SiO2 (amorphous, dried, strained and exposed Si, free OH: 1.4/nm²), C atom (in C5H7O2; bonded to 3 H and C; C-C 1.48 Å) of reacted acetylacetone (enol) (split into C5H7O2 (on Si) and H (on O)), surface coverage 0.69 nm⁻² | HSE06 ΔSCF on r2SCAN+rVV10 geometries (remark: its lab check passed, but had no case like this; one small patch, and a learned potential made the glass; the surface is metastable, as it has a lower form; other products may be lower) | C 1s XPS peak position on a binding-energy scale zeroed at the adsorbate-free surface's vacuum level and calibrated with one measured line: 291.86 eV
low-density a-InGaZnO4 (ρ = 5.53 g/cm³), In atom (with a share of the trapped electrons; neighbours O at 2.22, 2.31, 2.36 and 2.43 Å; nearest metal Zn at 2.96 Å; 2.47 Å from the defect) at interstitial H (charge -1; as a hydroxyl; nearest metals Zn at 2.4 Å, In at 2.5 Å, In at 2.5 Å, In at 2.6 Å and Ga at 2.9 Å) | HSE06 ΔSCF on r2SCAN geometries (remark: not checked against measurements; a learned potential made the glass; it may ionize in a larger cell; metals trap two of the electrons, and in HSE06 such forms are almost never as stable as charge +1; without the cell's charged background, about 0.2 eV higher per unit of positive charge) | In 3d BE shift vs. mean In BE of the defect-free film: -1.16 eV
Ge dangling bond back-bonded to two Ge and one O near the GeO2/Ge(001) interface, 0.9 Å into the Ge from interface 1, total charge +1, reaction: Ge-H + H in a bond of the channel → bare Ge + H2 | HSE (remark: one path at one site in one model; not checked against measurements) | total-energy change from initial to final state: 0.05 eV
the reaction Rh(acac)3(g) + 3/2 Si2H6(g) → Rh(s) + 3 SiH3OC(CH3)(CHC(CH3)(O))(g), acac: acetylacetonate | r2SCAN+rVV10//rev-vdW-DF2 (remark: this method missed its lab check, putting depositions too far uphill) | ΔE_elec of reaction: -1.33 eV | free energy change of the reaction at 200 °C, 1 bar of each gas: -1.88 eV | free energy change of the reaction at 300 °C, 1 bar of each gas: -2.00 eV | free energy change of the reaction at 400 °C, 1 bar of each gas: -2.12 eV
surface reaction SiIN(C(CH3)(NCH3))(CH3)(ads) → Me-amd(ads) + SiI(ads) on RuSi(110) (CsCl structure type, Ru/Si termination), Me-amd: N,N'-dimethylacetamidinate | RPBE//rev-vdW-DF2 (remark: the saddle has no imaginary mode on a rigid slab) | activation energy (Ea) relative to the adsorbed reactant state: 0.61 eV
N_O defect in a-In-Ga-Zn-O with a cation ratio of In:Ga:Zn = 2:1:3, charge -1, as a nitride ion, with N bonded to Ga at 1.89 Å, Zn at 1.94 Å, Ga at 1.97 Å, In at 2.25 Å | r²SCAN (remark: a learned potential made the glass) | largest harmonic vibrational wavenumber with only the defect atoms free to move: 620 cm-1 | Bader charge on that N atom: -1.60 e
gas-phase ion-pair formation e⁻ + AsH2(NEt2) → AsH(NEt2)⁺ + H⁻ + e⁻ | CCSD(T)//ωB97X-D3(BJ) (remark: not checked against measurements) | Eth (thermochemical, 0 K): 8.60 eV
gas-phase dissociative electron attachment e⁻ + Y(vinyl)Cl2 → YCl2 + C2H3⁻ | ωB97M-V//ωB97X-D3(BJ) (remark: not checked against measurements) | Eth (thermochemical, 0 K): 2.89 eV